DFT results

r2SCAN-D4//ωB97X-D3(BJ) predicts that the gas-phase dissociative electron attachment e⁻ + Cu(hfac) → Cu + hfac⁻ (hfac: hexafluoroacetylacetonato) (remark: not checked against measurements) has a 0 K thermochemical limit for the reaction of -0.20 eV.
B2GP-PLYP-D3(BJ)//ωB97X-D3(BJ) gives the ion-pair process e⁻ + Mo(CO)₅(N₂) → [Mo(CO)₅]⁻ + [N₂]⁺ + e⁻ (gas phase) (remark: not checked against measurements) a 0 K thermochemical limit for the reaction of 14.55 eV.